orthorhombic Tb2Rh3Ga5 (Ibam), (010) facet / DFT (r2SCAN) / WF 3.84 eV
tetragonal Pt8In (I4/mmm), (100) facet / DFT (r2SCAN) / WF 5.07 eV